DFT results

Crystal	Symmetry	Case	Method	Result
monoclinic Ca5SnBr12	C2/m, no. 12	-	r²SCAN+rVV10	valence band DOS mass 6.3 m_e; effective density of states in the valence band at 300 K 3.9e+20 cm⁻³; energy separation between the two highest valence bands 0.85 eV
orthorhombic Nb2MnPt3	Cmmm, no. 65	-	r2SCAN meta-GGA	net spin moment 0.00 Bohr magnetons per atom
Ca2VO4	Pbam	-	r²SCAN+U shifted to the HSE06 gap	long-wavelength refractive index 2.04; high-frequency dielectric constant ε∞ 4.15; optical constant n at 589 nm 2.09; long-wavelength birefringence 0.102; birefringence at 589 nm 0.114; constringence 26
orthorhombic YAgZn10	Pmmm, no. 47	-	r2SCAN meta-GGA	absorptive part of the interband relative permittivity at 0.5 eV 75; absorptive part of the interband relative permittivity at 0.75 eV 43; absorptive part of the interband relative permittivity at 1 eV 32; absorptive part of the interband relative permittivity at 1.25 eV 30; absorptive part of the interband relative permittivity at 1.5 eV 25; absorptive part of the interband relative permittivity at 2 eV 28
SrCa2MgAg4	R-3m	-	r2SCAN meta-GGA	density of states at the Fermi energy 0.56 per eV per atom
Ba2Pd6PtP	C2/m	-	r2SCAN meta-GGA	unscreened intraband plasma energy 2.57 eV; unscreened plasma energy (minimum over polarisation directions) 2.35 eV; solar absorptivity of the opaque material 48 %; daylight transmission at 10 nm thickness 25 %; hyperbolic bandwidth 0.00 eV; mean ε2 over 800–2500 nm (interband only, no Drude term) 26
orthorhombic HfRhPtCu	Pmmm, no. 47	-	r2SCAN meta-GGA	single-crystal elastic constant C11 316 GPa; single-crystal elastic constant C12 165 GPa; single-crystal elastic constant C13 180 GPa; single-crystal elastic constant C22 300 GPa; single-crystal elastic constant C23 155 GPa; single-crystal elastic constant C33 311 GPa
NaTl2SbCl6	P21/c	-	r²SCAN+rVV10	energy separation between the two highest valence bands 0.00 eV
tetragonal LaPt2SbAs	P4/nmm, no. 129	-	r2SCAN meta-GGA	PDOS(EF) of arsenic 4p orbitals per eV per atom of As 0.19
cubic MgInF3	Pm-3m, no. 221	-	r2SCAN meta-GGA	electron effective mass m* 0.42 m_e
UFeSi	Pnma	-	r2SCAN meta-GGA	resistivity–mean free path product along the worst axis 23.1 ×10⁻¹⁶ Ω m²; transport spin polarisation -63 %
orthorhombic Cr2FeIr	Pmmm, no. 47	-	r2SCAN meta-GGA	formation enthalpy -0.01 eV per atom
orthorhombic Ba2ZnSn3	Pmm2, no. 25	-	r2SCAN meta-GGA	N(EF) with SOC 0.43 per eV per atom
C16H24Cl2N2O4	P-1	-	r²SCAN+rVV10	shortest H–N bond length 1.04 Å; shortest C–H bond length 1.09 Å; shortest C–O bond length 1.24 Å; NN C–C separation 1.39 Å; shortest C–Cl bond length 1.75 Å
Ca2LaNi	Amm2	-	r2SCAN meta-GGA	reflectivity for light of wavelength 450 nm 50 %; reflectivity for light of wavelength 550 nm 56 %; reflectivity for light of wavelength 633 nm 56 %; reflectivity for light of wavelength 650 nm 57 %
Zr3Fe3CuGe2	P-62m	-	r2SCAN meta-GGA	Zr magnetic moment -0.22 μ_B; Fe magnetic moment 2.90 μ_B; Cu magnetic moment 0.03 μ_B
Hg3USe2Cl6	C2/m	-	r²SCAN+rVV10	E_above_hull 56 meV atom⁻¹; atomisation energy per atom 3.00 eV per atom; D_calc 5.84 g/cm³; SOC-corrected formation energy -1.206 eV per atom
tetragonal La2Zn3Ga4Sn	P-4m2, no. 115	-	r2SCAN meta-GGA	Drude plasma frequency 3.07 eV; rms band velocity at the Fermi level 5.60 ×10⁵ m/s; ρ0λ product 33.2 ×10⁻¹⁶ Ω m²; lowest plasma frequency ωp 1.93 eV; maximum Drude plasma frequency 3.50 eV; ρλ product along the best axis 27.0 ×10⁻¹⁶ Ω m²
monoclinic LaRhGe	P21/c, no. 14	-	r2SCAN meta-GGA	shortest Rh–Ge bond length 2.41 Å; shortest La–Rh bond length 2.87 Å
tetragonal Co2IrPd	P4/mmm, no. 123	-	r2SCAN meta-GGA	N(EF) with SOC 0.76 per eV per atom
monoclinic Sc6Sb5Te	C2/m, no. 12	-	r²SCAN+rVV10	shortest Sc–Sb bond length 2.88 Å; shortest Sc–Te bond length 2.97 Å
triclinic CaCrO3	P-1, no. 2	-	r²SCAN + spin-orbit coupling	magneto-crystalline anisotropy energy density K_MCA 0.15 MJ/m³; E_MCA 0.054 meV per magnetic atom; anisotropy field Ba 0.93 T; magnetic hardness parameter κ 1.08; upper limit of the energy product 32 kJ/m³; net spin magnetization 0.40 T
ZrTiAu6	C2/m	-	r2SCAN meta-GGA	bulk modulus K 157 GPa
monoclinic Ho3Cu4Sn4	C2/m, no. 12	119Sn Mössbauer resonance	r2SCAN meta-GGA	⟨δ⟩ relative to CaSnO3 or SnO2 1.67 mm/s